formula	space group	functional	remark	formation energy [eV/atom]
HgMn<sub>2</sub>Te<sub>3</sub>	I-4m2, #119	GGA-PBEsol	not the ground state	0.0
SnGeGaSb<sub>3</sub>Se<sub>8</sub>	Pm, #6	r²SCAN	doubtful: it includes the strain energy of another functional's geometry	-0.2